* cubic indium monoarsenide [F-43m, #216], Cr_In, defect charge +1, spin moment 2 μ_B, concentration 1·10²⁰ cm⁻³, neglecting scattering by free electrons and holes: PBEsol (partly with r2SCAN force constants) + T-matrix and Boltzmann transport (remark: the same calculation in r2SCAN missed its lab check on dopants that give free carriers; the defect's scattering is probably a little low; leaves out scattering by the defect's spin or reorientation; the host's gap nearly or wholly closes in this functional; sensitive to a small gap between the defect's levels) mean phonon-defect scattering rate from the force-constant change alone (0.5 THz) 0.14 ns⁻¹, mean phonon-defect scattering rate from the force-constant change alone (1 THz) 4.4 ns⁻¹, mean phonon-defect scattering rate from the force-constant change alone (1.5 THz) 40 ns⁻¹, mean phonon-defect scattering rate from the force-constant change alone (2 THz) 44 ns⁻¹
* hydroxylated α-cristobalite SiO2(101) (single silanols, 4.9 OH/nm²), reaction O-GeI3* + H → O-GeI2* + HI (ligand's removal by a hydrogen atom; following O-H* + GeI4 → O-GeI3* + HI; the grafted Ge is bonded to one O of the surface), simulation cell of area 1.63 nm²: r2SCAN+rVV10 change in the cell's outward dipole (after the step, with any gaseous product gone, from the surface before the step) -0.10 e Å
* gas-phase reaction Ta((CH3)3CN)(N(CH3)2)3 + BCl3 ⟶ Ta(BCl2NC(CH3)3)(N(CH3)2)3Cl, an addition: ωB97X-D3(BJ) (remark: a species has a lower, rearranged form) reaction entropy at 298 K and 1 bar -204.3 J/(mol K), zero-point contribution to the reaction enthalpy 14.9 kJ/mol
* wurtzite AlN co-doped with Be (25% of cation sites) and Hf (25% of cation sites), no applied stress, one quasirandom Al24Be12Hf12N48 supercell, single-domain homogeneous reversal by way of the h-BN-type structure: r2SCAN+rVV10 (remark: this method missed its lab check; real films switch at far lower fields) intrinsic coercive field from the path's steepest slope (forward) 16.5 MV/cm, intrinsic coercive field from the path's steepest slope (backward) 14.3 MV/cm
* Te-site Nb in free-standing 2H-MoTe2 single layer: HSE06 most stable charge with Fermi level in mid gap 0.00 e, highest stable charge 1 e, lowest stable charge -1 e
* H-Ge(111) surface with each top Ge atom singly terminated, etch step (*Ge)SiH3 → *GeH + SiH2(g) (SiH2 leaving), in-plane cell area of 1.25 nm²: r2SCAN+rVV10 (remark: its k-points omit Γ, so the gap may be too wide) calculated gap of the thin slab with its surface states (before the step) 1.49 eV, calculated gap of the thin slab with its surface states (after the step, with any gaseous product gone) 1.49 eV
* chlorinated m-HfO2(-111), Cl areal density 9.2 × 10¹⁴ cm⁻², ligand transfer Cl* + Ga(CH3)3 → CH3* + GaCl(CH3)2, which hands CH3 to a top Hf atom (originally bonded to 4 O and 3 Cl), cell area 1.31 nm²: r2SCAN+rVV10 (remark: includes the strain of a crowded layer) zero-point correction to the adsorption energy before reaction 0.04 eV
* gaseous NbF4(NCO), name: tetrafluoro(isocyanato)niobium: binary-encounter-Bethe (BEB) theory on G0W0 levels//ωB97X-D3(BJ) (remark: not checked against measurements) total electron-impact ionization cross section at 200 eV 11.5 Å², total electron-impact ionization cross section at 500 eV 7.54 Å², total electron-impact ionization cross section at 1000 eV 4.77 Å²
* near-interfacial V_O in an amorphous ZrO2/SiO2 bilayer, both layers amorphous, site in the amorphous SiO2 film, 1.4 Å off interface 2, bonds to 2 silicon and 1 zirconium: HISS (remark: one site in one model; shallow levels aren't counted) stable charge with the Fermi level at the VBM of amorphous ZrO2 2 e, stable charge with the Fermi level at the CBM of amorphous ZrO2 -1 e
* InGaZnO4 in non-crystalline form, reaction Ga-O + NH3 → Ga-NH2 + H-O of one molecule with one Ga-O bond, single site picked for low TS energy, d(Ga–O) = 2 Å, attacked Ga coordination 5 O, leaving O coordination 2 Ga + 2 In, angles to the bond at that O = 93°, 100°, 121°: PBE0-D3(BJ) on r2SCAN+rVV10 geometries (remark: barely checked against measurements; a learned potential made the glass; other bonds change too; probably about 0.2 eV too low, to judge by coupled cluster on molecules; the search is unsure in glasses with a metal; includes the molecule's move from another atom, where it may react more easily; the attacked bond doesn't fully break) activation barrier (from the molecule's lowest state beside the bond) 1.15 eV
* β-Si3N4(0001) with 6.0 F and 6.0 NH per nm², one impact of a neutral 50 eV Ar atom, incident along the normal, on a line that passes 0.15 Å from H 0.7 Å above the top and 0.52 Å from N 0.2 Å below the top, slab at 0 K, depths below the host's highest atom, negative above it: r2SCAN molecular dynamics (remark: one trajectory, not a mean) depth of the projectile (at 24.1 fs) -0.48 Å, depth of the projectile (at 31.7 fs) 0.12 Å, depth of the projectile (at 76.2 fs) 0.96 Å, depth of the projectile (at 139 fs) -0.59 Å, depth of the projectile (at 185.4 fs) -2.45 Å, depth of the projectile (at 212.6 fs) -3.66 Å
* bare hexagonal La2O3(0001), B atom (in B2H6; bonded to 3 H, and to O of the surface) of reacted B2H6 (rearranged), coverage 0.83 per nm²: r2SCAN ΔSCF on r2SCAN+rVV10 geometries (remark: its lab check passed, but had no case like this; other products may be lower; a little less sure, as it converged slowly) core-level B 1s binding energy (from the vacuum level of the adsorbate-free surface, calibrated to one measured line) 194.51 eV
* adsorbate-free CoSi2(111) cut to expose an intact Si-Co-Si sandwich layer, Ni atom (bonded to 6 C, and to Si and Co of the surface) of intact adsorbed NiCp2, surface concentration Γ = 0.91 nm⁻²: r2SCAN ΔSCF on r2SCAN+rVV10 geometries (remark: its lab check passed, but had no case like this; partly dissociated, with a bond stretched by over 18%; its calibration, in a metal, may not carry over; less sure for a transition metal in a compound) core-level Ni 2p3/2 binding energy (from the Fermi level, calibrated to one measured line) 852.94 eV
* amorphous phase of In-Ga-Zn-O with 2:3:1 cation stoichiometry, Ga atom (bonded to 5 O at 1.85 to 2.09 Å), quenched sample no. 7, free of defects: r²SCAN (remark: such values missed their lab check; a learned potential made the glass) quadrupole coupling C_Q of ⁷¹Ga -22.0 MHz, field-gradient asymmetry η 0.54
* substitutional fluorine impurity (F_O) in amorphous In-Ga-Zn-O of composition In:Ga:Zn = 3:1:2: HSE06 (relaxed in HSE06) (remark: a learned potential made the glass; not checked against measurements; the sites that gave a value needn't be typical; some of the neutral vacancies are shallow in r2SCAN, and may ionise in a larger cell) standard deviation over sites of the Fermi level, counted upwards from the conduction band minimum, at which the ion takes two electrons and parts into a neutral O vacancy and a distant ion (charge +1) 0.29 eV
* clean (11-20) surface of the 4H polytype of SiC, C atom (in CH3; bonded to 3 H, and to Si of the surface) of reacted GaMe3 (split into C2H6Ga (on C) and CH3 (on Si)), surface concentration Γ = 0.93 nm⁻²: PBEsol ΔSCF on r2SCAN+rVV10 geometries (remark: its lab check passed, but had no case like this; other products may be lower) core-level C 1s binding energy (from the vacuum level of the adsorbate-free surface, calibrated to one measured line) 288.77 eV, core-level C 1s binding-energy shift (relative to the substrate's own line) 0.67 eV
* PtSe2 monolayer on a polar CuBiP2Se6 monolayer, √3×√3-on-1×1 heterostructure, rotation angle θ = 30°, misfit strain in the polar layer, which is polarized toward the PtSe2 on its Cu-containing side: optB86b-vdW (remark: not checked against measurements; sensitive to the choice of valence shells) interlayer binding energy 22.30 meV/Å², interlayer spacing between the facing atomic planes 3.030 Å
* a Si vacancy with added 3 H near the interface of amorphous SiO2 on amorphous InGaZnO4, 1.8 Å into the amorphous SiO2 from interface 1: HISS (remark: one site in one model; includes a wider rearrangement of the stack; an unsure charge correction; not checked against measurements) binding energy (positive if bound) relative to 3 free H atoms (charge -1 before and after) 14.09 eV, binding energy (positive if bound) relative to 3 free H atoms (Fermi level at the CBM of amorphous InGaZnO4) 11.13 eV
* aqueous oxidation of the Si-Si bond of SiF3-SiF3 (a cluster model of silicon) by peracetic acid, 3 additional explicit waters, etchant concentration 1 mol L⁻¹, via a stepwise oxidation mechanism, not the lowest route located: PBE0-D3(BJ)/SMD//B3LYP-D4 (remark: this method missed its lab check) Gibbs energy barrier at 25 °C (largest rise from the reactants or any minimum reached first) 29.6 kJ/mol
* cubic yttrium(III) oxide [Ia-3, #206], Sc_Y, most favourable atomic arrangement for each defect charge: DD-r2SCAN (remark: not checked against measurements) relaxation volume (charge 0) -7.9 Å³, slope of the formation energy with tensile biaxial strain in the (001) plane (charge 0) 77 meV/%, slope of the formation energy with tensile strain under uniaxial stress along [110] (charge 0, minimum over orientations) 23 meV/%, slope of the formation energy with tensile strain under uniaxial stress along [110] (charge 0, maximum over orientations) 40 meV/%
* zinc-blende gallium monoarsenide [F-43m, #216], O_As-v_As, net magnetization 1 μB (q = -1), 0 μB (q = -2), metastable geometry for q = -1: HISS (remark: one charge is never the lowest (negative U); the same atoms are lower as another defect; one vibration describes it poorly; such values missed their lab check) Huang Rhys factor (charge -1, from the geometry of charge -2) 53, effective phonon energy (charge -1, along the -1/-2 configuration coordinate) 10 meV, Huang Rhys factor (charge -2, from the geometry of charge -1) 45, effective phonon energy (charge -2, along the -1/-2 configuration coordinate) 14 meV, emission width at 0 K (hole capture at charge -2) 0.13 eV
* SnH2Cl2···AlH2Cl product complex formed by gas-phase ligand exchange between SnHCl3 and AlH3, singlet spin state: ωB97X-D3(BJ) Sn-Cl distance (bond that the reaction breaks) 2.97 Å, Sn-Cl Mayer bond order (bond that the reaction breaks) 0.25, Al-H distance (bond that the reaction breaks) 3.60 Å, Al-H Mayer bond order (bond that the reaction breaks) 0.00, Sn-H distance (bond that the reaction forms) 1.68 Å, Sn-H Mayer bond order (bond that the reaction forms) 0.93
* TiSi2O6 in non-crystalline form, one Kr atom, at one cell's bottleneck, in a ring of 2 Ti, 4 Si and 6 O atoms, centred 1.86 Å from the nearest atom of the undisturbed glass, closest contact Kr to O 2.73 Å, at the transition state: r2SCAN+rVV10 (remark: a learned potential made the glass) Bader charge of Kr 0.01 e, largest displacement of an atom of the glass 0.92 Å, strain energy of the glass 0.73 eV
* cubic gallium monophosphide, F_P: HSE06 (remark: a charge may not be stable) transition level above valence band (0/-2) 1.97 eV, transition level below conduction band (0/-2) 0.29 eV